DFT results

| Formula | System | Method | Remark | ΔEB(Si 2p) relative to the same atom in the defect-free system [eV] |
|---|---|---|---|---|
| SiO2/Si0.75Ge0.25(110) stack with the Si0.75Ge0.25 coherently strained to silicon | Si atom (bonded to 3 O at 1.62 to 1.64 Å and 1 Si at 2.54 Å; 1.4 Å from the defect's centre; 2.2 Å into the amorphous SiO2 from the interface) at an O vacancy (charge 0; 0.9 Å into the amorphous SiO2 from the interface) in a stack | r²SCAN ΔSCF on HSE06 geometries | atoms' shifts narrowly missed their lab check; one small model of the interface; the frozen core made Si's shifts 12% too large in test molecules | -0.84 |
| nitrided SiO2 on (001) silicon | Si atom (bonded to 1 O at 1.64 Å, 1 F at 1.66 Å and 2 Si at 2.33 Å; bonded to the added F; 1.3 Å into the Si from the interface) at a regular Si-Si bond with added F (charge +1; 1.2 Å into the Si from the interface) in a stack | r²SCAN ΔSCF on HSE06 geometries | atoms' shifts narrowly missed their lab check; one small model of the interface; the frozen core made Si's shifts 12% too large in test molecules | 1.61 |